| Crystal | Case | Method | Result |
|---|---|---|---|
| layered hexagonal phase of AlN with a boron cation fraction of 4.17%, constrained to stay flat | +3% biaxial strain relative to the wurtzite phase's (0001) plane, one Al₄₆B₂N₄₈ SQS cell | r2SCAN+rVV10 | mean qB(Al) 2.53 e; mean qB(B) 2.27 e; mean qB(N) -2.52 e |
| gaseous MoOF3 | name: trifluorooxomolybdenum | ωB97M-V without VV10//ωB97X-D3(BJ) | permanent dipole moment (PDM) 1.35 D |